{"formula": "sinoite (disilicon dinitride oxide)", "case": "oxygen–nitrogen complex (O_N–N_O), charge -2, atom: O with 3 Si at 1.76 to 2.27 Å, part of the defect", "xc": "r²SCAN ΔSCF", "remark": "such values missed their lab check", "ΔE_B(O 1s) relative to the perfect crystal [eV]": -3.94, "O 1s BE shift due to initial-state effects, relative to the perfect lattice [eV]": -3.20, "final-state contribution to the O 1s core-level shift relative to the perfect crystal [eV]": -0.74}
{"formula": "amorphous InGaZnO4 generated with a cooling rate of 3 K/ps", "case": "O atom (neighbours Ga at 1.87 Å (which has 4 O), Zn at 2.12 Å (5 O), In at 2.19 Å (5 O), In at 2.33 Å (5 O); 2.49 Å from the defect) at interstitial H (charge -1; as H on metal; nearest metals In at 1.9 Å, In at 2.0 Å, Ga at 2.7 Å, Ga at 2.8 Å and Zn at 3.0 Å)", "xc": "LAK ΔSCF on r²SCAN geometries", "remark": "not checked against measurements; a learned potential made the glass; usually not the lowest form at this charge; without the cell's charged background, about 0.2 eV higher per unit of positive charge", "O 1s binding energy relative to the average for oxygen in the defect-free film [eV]": -0.17}
{"formula": "α-cristobalite SiO2(101) surface with 4.9 single silanol groups per nm²", "case": "O atom (in C6H20HfN3O3Zr; bonded to H, Zr and Hf) of the adsorbed product of the step Zr-O-H* + Hf(NMe2)4 → Zr-O-Hf(NMe2)3* + HNMe2 (earlier: ZrCl4 binds at O-H and loses Cl as HCl, then H2O replaces the grafted group's Cl with OH, releasing HCl (three times)), surface coverage 0.61 nm⁻²", "xc": "PBEsol ΔSCF on r²SCAN+rVV10 geometries", "remark": "not checked against measurements; the product may have lower forms", "XPS chemical shift of O 1s vs. O bonded to 2 H in H2O(g) [eV]": -2.24}
{"formula": "pristine Ru(0001)", "case": "O atom (bonded to H and C) of intact adsorbed tBuCOOH, surface coverage 0.99 nm⁻²", "xc": "r²SCAN ΔSCF on r²SCAN+rVV10 geometries", "remark": "not checked against measurements", "core-level O 1s binding-energy shift (relative to O bonded to H and C in gaseous tBuCOOH, after adding the adsorbate-free surface's work function) [eV]": -1.60, "initial-state part of the O 1s shift (relative to O bonded to H and C in gaseous tBuCOOH, after adding the adsorbate-free surface's work function) [eV]": 1.36, "final-state (screening) part of the O 1s shift (relative to O bonded to H and C in gaseous tBuCOOH, after adding the adsorbate-free surface's work function) [eV]": -2.96}